ScGeTaO6 (space group P42nm, No. 102), at 300 K by r²SCAN -> median phonon mean free path for heat conduction 60 nm, median vg of heat-carrying phonons 3.5 km/s, τ_median of heat-conducting phonons 12 ps
Sr2CdAs2 (space group Cmc21), at 600 K by r2SCAN+rVV10 -> median phonon mean free path for heat conduction 16 nm, median vg of heat-carrying phonons 2.0 km/s, τ_median of heat-conducting phonons 6.3 ps
La2Se3 (space group P21/m, No. 11), at 600 K by r2SCAN+rVV10 -> median phonon mean free path for heat conduction 8.1 nm, median vg of heat-carrying phonons 1.9 km/s, τ_median of heat-conducting phonons 4.6 ps
Mo3Al8 (space group C2/m), at 300 K by r²SCAN -> median phonon mean free path for heat conduction 39 nm, median vg of heat-carrying phonons 4.3 km/s, τ_median of heat-conducting phonons 8.7 ps